Computed values

r2SCAN on HSE06 geometries run on 2H-AlN, Li at the Al position neighboring Si at the Al position, charge 0, spin 1/2, about C1 symmetry, nucleus: Al with 4 N at 1.87 to 1.91 Å, 1.89 Å from the atom with the most spin, the higher in isotropic coupling's size of 2 such (remark: the isotropic part lacks core polarization) finished: isotropic ²⁷Al hyperfine coupling a = -25.3 MHz, axial ²⁷Al hyperfine coupling b (A∥ = a + 2b) = 0.72 MHz